At the r2SCAN+rVV10 level, a loss peak (mostly the scissor of NH2 bonded to two Ru) in the infrared difference spectrum (after less before, reacting groups only, field normal to the surface, 20 cm-1 line width) of the step NH2* → NH* + H* (earlier: NH2 is adsorbed alone) on bare Ru(0001) (1.0 nm² cell) (remark: not checked against measurements; the product may have lower forms) shows an infrared intensity lost (per cell, as that of one line of the same height) of 30 km/mol.

According to r2SCAN+rVV10, a loss peak (mostly the O-H stretch of hydrogen-bonded OH bonded to Hf and Si) in the infrared difference spectrum (after less before, reacting groups only, field normal to the surface, 20 cm-1 line width) of the step O-HfBr3* + NH3 → O-HfBr2(NH2)* + HBr (earlier: HfBr4 binds at O-H and loses Br as HBr) on Q³ α-cristobalite SiO2(101) surface (4.9 SiOH nm⁻²) (1.6 nm² cell) (remark: not checked against measurements; the product may have lower forms) has an infrared intensity lost (per cell, as that of one line of the same height) of 1.3 km/mol.

At the r2SCAN+rVV10 level, a loss peak (mostly the antisymmetric C-H stretch of CH3 bonded to Si) in the infrared difference spectrum (after less before, reacting groups only, field normal to the surface, 20 cm-1 line width) of the step O-SiMe3* + Al2Me6 → O-Al2Me5* + SiMe4 (earlier: SiMe3(NMe2) binds at O-H and loses NMe2 as HNMe2) on hydroxylated α-Al2O3(0001), with 15.3 bridging OH per nm² (1.4 nm² cell) (remark: not checked against measurements; the product may have lower forms) shows an infrared intensity lost (per cell, as that of one line of the same height) of 28 km/mol.

According to r2SCAN+rVV10, a loss peak (mostly the Ge-H stretch of GeH bonded to three Si) in the infrared difference spectrum (after less before, reacting groups only, field normal to the surface, 20 cm-1 line width) of the step O-H* + MoO2Cl2 → O-MoO2Cl* + HCl on Si0.5Ge0.5(100) surface with OH on the dimer Si and H on the dimer Ge, in a zigzag pattern along each row (1.2 nm² cell) (remark: not checked against measurements; one random arrangement of the alloy; the product may have lower forms) has an infrared intensity lost (per cell, as that of one line of the same height) of 63 km/mol.

According to r2SCAN+rVV10, a loss peak (mostly the scissor of NH2 bonded to Si) in the infrared difference spectrum (after less before, reacting groups only, field normal to the surface, 20 cm-1 line width) of the step N-H* + RuCp2 → N-Ru(C5H5)* + CpH on β-Si3N4(0001) with 6.0 NH2 and 6.0 NH per nm² (1.5 nm² cell) (remark: not checked against measurements; the product may have lower forms) has an infrared intensity lost (per cell, as that of one line of the same height) of 94 km/mol.

According to r2SCAN+rVV10, a loss peak (mostly the O-H stretch of OH bonded to Hf) in the infrared difference spectrum (after less before, reacting groups only, field normal to the surface, 20 cm-1 line width) of the step O-H* + SiCl4 → O-SiCl3* + HCl on hydroxylated (-111)-oriented monoclinic HfO2 surface with 2.3 × 10¹⁴ terminal and 2.3 × 10¹⁴ bridging OH per cm² (1.3 nm² cell) (remark: not checked against measurements; the product may have lower forms) has an infrared intensity lost (per cell, as that of one line of the same height) of 13 km/mol.

According to r2SCAN+rVV10, a loss peak (mostly the Si-H stretch of SiH bonded to four Si) in the infrared difference spectrum (after less before, reacting groups only, field normal to the surface, 20 cm-1 line width) of the step H* + H* → H2(g) (at an adatom and the nearest rest atom (Si-H and Ge-H)) on otherwise clean Si(111)-2×2 with adatoms (1.5 nm² cell) (remark: not checked against measurements; the product may have lower forms) has an infrared intensity lost (per cell, as that of one line of the same height) of 63 km/mol.